Computed values

crystal; space group; case; method; cell volume per atom [Å³ per atom]
H₂CoSeO₅; C2/c, monoclinic; -3% equibiaxial strain in (001); PBE; 10.7